AMSET without the carriers' screening of phonons (r2SCAN's bands fitted to HSE06's, with spin-orbit coupling) gives Ag2ZnGeTe4 (space group I-4) (temperature: 900, bands: hse06, carriers: holes, doping: 19) a rate at which polar phonons scatter holes in the pure crystal at 900 K of 59.2 per ps and a Seebeck coefficient with 10¹⁹ holes per cm³ at 900 K by AMSET of 399 μV/K.